DFT results

RPBE//rev-vdW-DF2 gives OBO adsorbed on Rh(211) (remark: the same calculation in rev-vdW-DF2 missed its lab check) an energy of formation from H2O(g), BH3(g) and H2(g) of -2.07 eV.